Within TPSS, In3TeSeS (Cm) (4.5 GPa) is found to have a conduction-band effective mass of 0.12 m_0.

Within GGA-PBEsol, Ti2GeSiO8 (C2/m) is found to have an orientationally averaged effective hole mass (harmonic average) of 1.765 m_0.

Within GGA-PBE, Sn2Au2CuAg (Immm) is found to have a unit-cell edge length a of 4.048 Å, a length of lattice vector b of 4.282 Å, a c-axis length of 13.78 Å, a crystal density of 11.17 g/cm^3, an avg. NN distance r_NN of 2.780 Å and a shortest Sn–X distance (X in the first shell) of 2.781 Å.

Within r²SCAN, GaSc3N4 (R-3m) is found to have an elastic tensor component C13 of 96.65 GPa, an elastic tensor component C33 of 451.4 GPa, an elastic tensor component C44 of 112.4 GPa, a Poisson's ratio (Voigt–Reuss–Hill average) of 0.252, a v_L (polycrystal) of 8.857 km/s and a speed of sound (shear waves, polycrystal) of 5.103 km/s.

Within GFN1-xTB (tight binding), SnGe (F-43m) is found to have an atomic volume of 28.3 Å³ per atom.

SnTiPbBaO6 (P4_2/mmc) (-2.4% axial strain along [001] at fixed cross-section) was studied in RPBE (remark: doubtful), where its orientationally averaged effective hole mass (harmonic average) equals 1.427 m_0.

Within rev-vdW-DF2, Ge4SSe2Te (Pm) (-2% equibiaxial strain in (001)) is found to have a unit-cell edge length a of 4.374 Å, a length of lattice vector b of 3.841 Å, a c-axis length of 11.21 Å, a crystal density of 5.364 g/cm^3, an avg. NN distance r_NN of 2.549 Å and a shortest Ge–X distance (X in the first shell) of 2.407 Å.

Na3SeS2 (P4/mmm) was studied in r²SCAN, where its density of states within about 0.2 eV of the Fermi energy equals 0.295 states/eV per atom.

Within r²SCAN, AlGa2N3 (P3m1) is found to have a conduction-band effective mass of 0.22 m_0.

Within GGA-PBEsol, Nb5C6 (P6_3/mcm) (under +3.6% shear between [11-20] and [0001]) is found to have a density of states within about 0.4 eV of the Fermi energy of 0.338 states/eV per atom, an E(ε) − E(0) of 7.161 meV atom⁻¹ and a τ of 5.450 GPa.

GaAl2N3 (P63mc) (+1.8% shear strain between [1-100] and [0001]) was studied in PET-MAD-S 1.6 (machine-learned potential), where its E(ε) − E(0) equals 1.104 meV atom⁻¹ and its τ equals 1.879 GPa.

Within r²SCAN, Zn4S3Te (Cm) (-3% equibiaxial strain in (001)) is found to have a unit-cell edge length a of 14.16 Å, a length of lattice vector b of 3.826 Å, a c-axis length of 6.877 Å, a crystal density of 4.810 g/cm^3, an avg. NN distance r_NN of 2.348 Å and a shortest Zn–X distance (X in the first shell) of 2.298 Å.

Within GGA-PBEsol, chromium sesquioxide (R-3c) (-1.5% [0001] uniaxial strain) is found to have a mean transverse normal strain of 0.643 %.

Within GGA-PBE, a sheet of SnBiInTe4 (+0.75% biaxial strain in its plane) is found to have an avg. NN distance r_NN of 3.069 Å, a thickness excluding van der Waals radii of 10.89 Å, a shortest In–X distance (X in the first shell) of 2.926 Å and a distance from In to its farthest first-shell neighbor of 3.236 Å.

SnInAg2 (P3m1) (-0.8% equibiaxial strain in (0001)) was studied in GGA-PBEsol (remark: doubtful), where its density of states within about 0.2 eV of the Fermi energy equals 0.371 states/eV per atom and its E(ε) − E(0) equals 1.057 meV atom⁻¹.

Within GGA-PBE, PbCsIClBr (Pmmm) (under +1.5% shear between [010] and [100]) is found to have a conduction-band effective mass of 0.20 m_0.